First-principles data

Within r2SCAN, of the electrons alone, at long wavelengths, CaScO(BO3) (space group Pnma) is found to have a birefringence of 0.020 and a refractive index of 1.831.
Bi2NiO6 (space group P312) was studied in r2SCAN+U, of the electrons alone, at long wavelengths, where its birefringence equals 0.001 and its refractive index equals 3.151.
Within r2SCANh, of the electrons alone, at long wavelengths, Ca₃Zn₃Te₂O₁₂ garnet is found to have a birefringence of 0.000 and a refractive index of 1.856.
Within r2SCANh, of the electrons alone, at long wavelengths, the bismuth hafnium oxide Bi₁₂HfO₂₀ (space group No. 197) is found to have a birefringence of 0.000 and a refractive index of 2.318.
Al₂Si₂O₇ (space group No. 15) was studied in HSE06, of the electrons alone, at long wavelengths, where its birefringence equals 0.016 and its refractive index equals 1.629. Measurements on Al2Si2O7 (high-pressure phase) find a refractive index of 1.757 (at 589 nm, mean index, synthesised above about 100 kbar, possible OH content).
BaGa₂O₃S (space group No. 44) was studied in r2SCANh, of the electrons alone, at long wavelengths, where its birefringence equals 0.036 and its refractive index equals 1.904.
Within r2SCAN, of the electrons alone, at long wavelengths, AgAl₃As₂Te₂ (space group No. 8) is found to have a birefringence of 0.098 and a refractive index of 2.916.
Within HSE06, on the structure from r2SCAN+U, of the electrons alone, at long wavelengths, MnReF6 (space group R-3) is found to have a birefringence of 0.023 and a refractive index of 1.547.
Ba₂PbTeO₆ (space group No. 12) was studied in HSE06, of the electrons alone, at long wavelengths, where its birefringence equals 0.035 and its refractive index equals 2.084.
Within HSE06, of the electrons alone, at long wavelengths, ilmenite-type LN is found to have a birefringence of 0.349 and a refractive index of 1.975. As measured, LiNbO3 (R3c) has a size of the birefringence of 0.09 (single crystal, at 589 nm) and a refractive index of 2.2 (average index).
Within r2SCANh, of the electrons alone, at long wavelengths, In₂SiSe (space group No. 122) is found to have a birefringence of 0.088 and a refractive index of 3.206.
KNb3O8 (space group P21/c) was studied in HSE06, of the electrons alone, at long wavelengths, where its birefringence equals 0.105 and its refractive index equals 2.067.
Within HSE06, on the structure from r2SCAN+U, of the electrons alone, at long wavelengths, Ba2MnTiO5 (space group Ima2) is found to have a birefringence of 0.065 and a refractive index of 2.192.
defect chalcopyrite mercury thiogallate was studied in r2SCAN, of the electrons alone, at long wavelengths, where its birefringence equals 0.062 and its refractive index equals 2.462. As measured, it has a size of the birefringence of 0.06 (defect chalcopyrite, approximate) and a refractive index of 2.337 (at 10400 nm, along c, 298 K).
Within r2SCANh, of the electrons alone, at long wavelengths, ordered AgIn₀.₅Ga₀.₅S₂ (space group No. 82) is found to have a birefringence of 0.033 and a refractive index of 2.423.
Cd2Sb2O7 (space group Fd-3m) was studied in r2SCAN, of the electrons alone, at long wavelengths, where its birefringence equals 0.000 and its refractive index equals 2.056.
Within r2SCANh, of the electrons alone, at long wavelengths, the lead platinum oxide Pb₂PtO₄ (space group No. 55) is found to have a birefringence of 0.177 and a refractive index of 2.449.
Within r2SCAN, of the electrons alone, at long wavelengths, rutile (titania) is found to have a birefringence of 0.231 and a refractive index of 2.644. In the lab, it shows a size of the birefringence of 0.287 (rutile, at 589 nm) and a refractive index of 2.6 (rutile, single crystal, at 1000 nm).
Ba₂H₂O (space group No. 72) was studied in HSEsol, of the electrons alone, at long wavelengths, where its birefringence equals 0.102 and its refractive index equals 1.806.
geikielite (magnesium metatitanate) was studied in r2SCANh, of the electrons alone, at long wavelengths, where its birefringence equals 0.251 and its refractive index equals 2.046. Experiment gives it a refractive index of 2.19 (geikielite (hexagonal), mean index).
Within HSE06, on the structure from r2SCAN+U, of the electrons alone, at long wavelengths, the hafnium molybdenum oxide HfMoO₄ (space group No. 65) is found to have a birefringence of 0.362 and a refractive index of 2.308.
GaV3O9 (space group C2/c) was studied in r2SCAN+U, of the electrons alone, at long wavelengths, where its birefringence equals 0.042 and its refractive index equals 1.951.
ZrGeO4 (space group I41/a) was studied in PBE0, of the electrons alone, at long wavelengths, where its birefringence equals 0.052 and its refractive index equals 2.061.
Bi2SiO5 (space group Cmc21) was studied in r2SCANh, of the electrons alone, at long wavelengths, where its birefringence equals 0.132 and its refractive index equals 2.089.